Calculated properties

Calculations on ordered Hf0.25Ti0.75Ga (Pmma) with r2SCAN meta-GGA yield a D(E_F) with spin-orbit interaction of 0.58 per eV per atom. With r2SCAN meta-GGA, we obtain for Hf4Zn2In5 (P2/m) a D(E_F) with spin-orbit interaction of 0.26 per eV per atom. With r2SCAN meta-GGA, we obtain for NbPt5Cu (P4/mmm) a D(E_F) with spin-orbit interaction of 0.88 per eV per atom and a cohesive energy with SOC of 5.55 eV/atom. Calculations on HfTi2Zn3 (P4/mmm) with r2SCAN meta-GGA yield a D(E_F) with spin-orbit interaction of 0.24 per eV per atom and a cohesive energy with SOC of 3.52 eV/atom.